| Formula | Symmetry | System | Theory | Result |
|---|---|---|---|---|
| WTe2 | - | sheet | DFT (r2SCAN) | E$_{vac}$ − E$_{CBM}$ 3.7 eV |
| rutile TiO2 | P42/mnm | +1% biaxial strain in the (001) plane, other dimensions held | DFT (LDA) | E(ε) − E(0) 3.194 meV per atom; avg. in-plane stress (+ = tension) 4.842 GPa |
| NbTaO$_5$ | Cm | +6.75% shear, axes [100] and [010] | DFT (r2SCAN) | E(ε) − E(0) 4.690 meV per atom; shear stress component 1.586 GPa |
| PbSi$_3$ | P-4m2 | - | DFT-PBE | DOS within ~0.2 eV of E$_F$ 0.058 states/eV per atom |